Calculated properties

gas-phase dissociative ionization e⁻ + TiCl3(OtBu) → TiCl3⁺ + OtBu + 2 e⁻ / B2GP-PLYP-D3(BJ)//ωB97X-D3(BJ) (remark: not checked against measurements) / 0 K thermochemical limit for the reaction: 13.30 eV
amorphous In-Zn oxide (In:Zn = 2:1), O atom (bonded to 3 In and 1 Zn; 2.99 Å from the defect) at an O vacancy (charge 0; the missing O was bonded to 3 In; nearest metals In at 1.7 Å, In at 1.8 Å, In at 2.8 Å, In at 3.3 Å and In at 3.7 Å) / HSE06 on r2SCAN geometries (remark: such values missed their lab check; a learned potential made the glass) / C_Q(¹⁷O): -1.67 MHz